crystal; symmetry; theory; result
In₂Ta₂C; R3̄m; r²SCAN; "density 11.70 g/cc; E_coh per atom 5.98 eV per atom; N(E_F) 0.421 per eV per atom"
LaScSi; P4/nmm; GGA-PBE; "density 4.63 g/cc; decomposition energy ΔE_d (compound minus competing phases) 19 meV atom⁻¹; E_coh per atom 4.91 eV per atom; N(E_F) 1.03 per eV per atom"
Pt₄Ge₃P; Pm; GGA-PBE; "density 12.77 g/cc; decomposition energy ΔE_d (compound minus competing phases) 99 meV atom⁻¹; E_coh per atom 5.00 eV per atom; N(E_F) 0.33 per eV per atom"
B2 InY; Pm3̄m; GGA-PBEsol; "density 6.65 g/cc; N(E_F) 0.50 per eV per atom"